Formula; Symmetry; System; Theory; Result
strontium cadmium sulfide Sr4CdS5; I4/m; in the Sr4PbS5 lattice; HSE; computed band gap 2.93 eV
potassium aluminum gallium selenide K2AlGaSe4; P1; -; r²SCAN; volume 30.2 Å³ per atom
cobalt platinum ruthenium silicide Co2Pt5Ru3Si5; R3m; -; GGA-PBEsol; energy of formation -0.02 eV per atom
C6H7NSe3; P21/m; -; HSE06+D3; mean electron mass 1.53 electron masses
Hf3Ta3Si4; Amm2; +2% uniaxial strain along [100]; r²SCAN; volume 16.8 Å³ per atom
intermetallic CaPd5; F-43m; -; r²SCAN; energy of formation -0.34 eV per atom
strontium manganese indium phosphide SrMnInP; P4/nmm; -; HSE; "density of states within about 0.2 eV of the Fermi level 0.341 states/eV per atom; spin polarisation near the Fermi level -37.50 %; largest spin moment on one atom 4.380 μB"
titanium platinum oxide TiPtO4; P2/m; -; AM05; density of states within about 0.4 eV of the Fermi level 0.129 states/eV per atom